According to detailed balance with unit sticking on rev-vdW-DF2, AlH2(CH2CHCH2)* on Al/Ni-terminated NiAl(110) (remark: this method missed its lab check on binding energies) has a base-10 logarithm of the desorption rate constant in s⁻¹ at 200 °C of -4.1, a base-10 logarithm of the desorption rate constant in s⁻¹ at 300 °C of -0.4 and a base-10 logarithm of the desorption rate constant in s⁻¹ at 400 °C of 2.3.
According to transition-state theory on RPBE//r²SCAN+rVV10, the reaction GeH3SiH3(g) → GeH3* + SiH3* (dissociative adsorption) at two bonded surface atoms (bare Si and bare Si) on silicon (110) passivated with hydrogen except at the sites involved (cell area 1.25 nm²) (remark: r2SCAN+rVV10 missed its lab check on barriers; a lower path may exist) has a log10 of the number of barrier crossings per second per free site from the gas at 1 Torr and 400 °C of -5.3, a log10 of the number of barrier crossings per second per free site from the gas at 1 Torr and 600 °C of -3.8, a log10 of the number of barrier crossings per second per free site from the gas at 1 Torr and 800 °C of -2.7 and a log10 of the number of barrier crossings per second per free site from the gas at 1 Torr and 1000 °C of -2.0.